Simulation summary

We ran HSE06 ΔSCF on r²SCAN+rVV10 geometries on a surface O atom (bonded to 3 Mg, and to Ti of the adsorbate; 0.4 Å above the adsorbate-free surface's top heavy atom) beside intact adsorbed TiCl4 on OH-terminated MgO(111) with a bridging OH density of 13.1 nm⁻² (adsorption density 1.09 nm⁻²) (remark: its lab check passed, but had no case like this; a bond of the surface opens) and found that its core-level O 1s binding energy (from the vacuum level of the adsorbate-free surface, calibrated to one measured line) is 533.13 eV and its core-level O 1s binding-energy shift (relative to the substrate's own line) is 1.04 eV.